Formula  Space group  Method  Remark  Cell volume per atom [Å^3/atom]
trigonal ordered Ga0.5Al1.5NSb  P3m1, trigonal  MS1  doubtful: it relaxed to a cell whose proportions differ from the given one's by over 8%  17.1
Ag2CdGeS2Se2  Fmm2  SevenNet-l3i5 (machine-learned potential)  -  25.5